Computed values

The N_O-In_Sn associate in tetragonal rutile SnO2 (charge +3, spin 1/2, about C1 symmetry, nucleus: Sn with 6 O at 2.02 to 2.24 Å, 3.1 Å from the atom with the most spin) was studied in DD-PBE0 on HSE06 geometries (remark: the isotropic part lacks core polarization), where its isotropic ¹¹⁹Sn hyperfine coupling constant A_iso equals -194 MHz and its ¹¹⁹Sn dipolar hyperfine coupling T (A∥ = a_iso + 2T) equals -12.2 MHz.